Calculations on a neutral Al vacancy (site 1 of 4) in In3GaAl4As8 (space group Pm) (32-atom cell) with PBEsol (remark: doubtful: the moment doesn't fit the electron count, so bands are partly filled on this k-mesh) yield a computed widest gap near the Fermi level of 0.466 eV and a computed gap between filled and empty levels of 0.000 eV.
Calculations on Ba3PbCa4Te8 (space group I4/mmm) with PET-OMat-S (machine-learned potential) yield a volume of 38.0 Å³/atom.
Calculations on Sc2VAsO8 (space group I-4m2) with r2SCAN (remark: doubtful: two programs disagree under PBEsol) yield an extinction coefficient at 193 nm of 1.154.
With PBEsol, we obtain for Cu2DySi2(100) surface (space group I4/mmm, #139) (3.9-Å-thick slab) a mean distance to the nearest neighbour of 2.444 Å, a distance between the film's outermost nuclei of 2.203 Å and a shortest distance between two atoms of 2.329 Å.
With SevenNet-0 (machine-learned potential), we obtain for a V_O^× center (4-fold site) in Nb2Ta2SrO6 (space group P4/mmm, #123) (33-atom supercell, elemental reference states) a formation energy of 5.70 eV.
Calculations on AuBa2O2Br(11-20) surface (space group R-3m, #166) (8.6-Å-thick slab) with HSE06 yield a computed band gap of 3.25 eV.
Calculations on a Ge_Se^× center (site 1 of 3) in La8GeSe7 (space group I4/mmm, #139) (32-atom supercell, elemental reference states) with HSE06 (remark: doubtful: it includes the strain energy of another functional's geometry) yield a formation energy of 1.87 eV.
With SevenNet-l3i5 (machine-learned potential), we obtain for a Sc_Ca center in Cu3CaS3 (space group R-3, #148) (1 out of 8) a substitution energy of -0.36 eV.